{"compound": "monoclinic Cr2NbSe2S4", "space_group": "#8", "method": "rev-vdW-DF2", "volume [Å3/atom]": 19}
{"compound": "MgLaPd2Zn", "space_group": "I-4m2", "method": "DFT (r2SCAN)", "volume [Å3/atom]": 20}
{"compound": "hexagonal GaAuTi4C2", "space_group": "#187", "method": "DFT (r2SCAN)", "volume [Å3/atom]": 14}
{"compound": "monoclinic Zn4SSe3", "space_group": "#8", "method": "SevenNet-l3i5 (machine-learned potential)", "volume [Å3/atom]": 23}
{"compound": "orthorhombic Zr5CN4", "space_group": "#71", "method": "DFT (PBEsol)", "volume [Å3/atom]": 12}
{"compound": "SrAgCu", "space_group": "P-6m2", "method": "PET-OMAD-S (machine-learned potential)", "volume [Å3/atom]": 23}
{"compound": "Zr3SnSi", "space_group": "Cmmm", "method": "DFT (r2SCAN)", "volume [Å3/atom]": 21}
{"compound": "CaMg5Se6", "space_group": "C2/m", "method": "DFT (PBEsol)", "volume [Å3/atom]": 21}
{"compound": "orthorhombic Ru3Cr", "space_group": "#59", "method": "r²SCAN+rVV10", "volume [Å3/atom]": 13}
{"compound": "orthorhombic Mo2P3", "space_group": "#38", "method": "DFT (PBEsol)", "volume [Å3/atom]": 15}
{"compound": "BaInP", "space_group": "P4/nmm", "method": "PET-MAD-S 1.6 (machine-learned potential)", "volume [Å3/atom]": 33}
{"compound": "monoclinic WMo3Zr4Si4", "space_group": "#12", "method": "DFT (r2SCAN)", "volume [Å3/atom]": 17}